Q: What does r²SCAN+rVV10 give for CuNb4Se8 (space group C2/m)?
A: The interband ε2 (3 eV) is 10 and the interband ε2 (5 eV) is 11.

Task: estimate the r²SCAN+rVV10 result for C9H11IO3 (space group P-1).
Answer: energy above hull 197 meV/atom, cohesive energy 4.66 eV/atom, density 2.07 g/cm³ and formation energy with spin-orbit coupling -0.279 eV/atom